Ca3Al3NbSi2O14 in No. 150, Nb-site vacancy (VNb); HSE06; (2-/-) thermodynamic transition level above the valence band edge 2.81 eV; (2-/-) thermodynamic transition level below the conduction band edge 2.78 eV; (4-/2-) thermodynamic transition level above the valence band edge 2.91 eV; (4-/2-) thermodynamic transition level below the conduction band edge 2.69 eV; (5-/4-) thermodynamic transition level above the valence band edge 3.22 eV; (5-/4-) thermodynamic transition level below the conduction band edge 2.38 eV
La2MoN4 in No. 14, (001) surface, LaN termination above N; r2SCAN; outward relaxation of surface La atoms relative to the slab center -0.18 angstrom; outward relaxation of surface N atoms relative to the slab center -0.53 angstrom
V3Ge0.5Ga0.5 in No. 223, chemically disordered alloy; r2SCAN; mixing enthalpy 2.5 meV atom⁻¹; alloy interaction parameter 0.040 eV per shared site; D_calc 6.82 g/cm3; volume in excess of the Vegard's law prediction 0.1 %
Sm3Au3Bi4 in I-43d, interstitial H, in the growth that favours it most; r2SCAN+rVV10 with HSE06 band edges; formation energy E_f of the defect with charge +1 for a Fermi level at the top of the valence band 1.12 eV; formation energy E_f of the defect with charge 0 for a Fermi level at the top of the valence band 1.79 eV; formation energy E_f of the defect with charge -1 for a Fermi level at the top of the valence band 2.62 eV
ErCu4Au in No. 216, (111) surface, Au termination above Cu and, on the other side, 3 Cu termination above Er; r2SCAN; average surface energy of the two slab faces 1.55 J/m2; mean tensile surface stress averaged over in-plane directions 0.8 N/m
Y4Al4O11 in No. 1, O-site vacancy (VO), site at 0.22 0.84 0.71, multiplicity 1, Wyckoff letter a; r2SCAN with HSE06 band edges (remark: The perfect crystal gains by a distortion that a defect or a carrier set off in another calculation, so it is probably unstable at 0 K, and these numbers are for the undistorted form); E_ZPL (hole capture, initial charge -1) 2.08 eV; structural relaxation energy after a defect of charge -1 captures a hole 0.66 eV; mean energy of the phonons coupled to hole capture by a centre of charge -1 57 meV; lower bound on the electron–phonon coupling strength (Huang–Rhys S) for hole capture at defect charge -1 11.6; classical barrier for nonradiative hole capture in charge state -1 0.77 eV; Eem (radiative h⁺ capture, initial charge -1) 1.43 eV
Sr2ZnN2 in No. 139, H interstitial (H(i)), under the most favorable growth conditions for the defect; r2SCAN with HSE06 band edges (remark: further charges may be stable); formation energy with the Fermi level at midgap 0.34 eV
double perovskite strontium yttrium tantalate, (10-1) surface, O termination above O and O; r2SCAN; outward relaxation of surface O atoms relative to the slab center -0.36 angstrom